Calculated properties

RPBE//r2SCAN+rVV10 run on F-covered Si(100) at 16.9 F atoms/nm², starting from the clean p(2×2) buckled-dimer surface, removal of one surface atom as SiF4(g), in-plane supercell area: 1.18 nm2 (remark: not checked against measurements; a rebuilt layer, which a real surface needn't reach; an upper bound) finished: removal energy (at the easiest site found, with any ligands taken from the surface) = 0.07 eV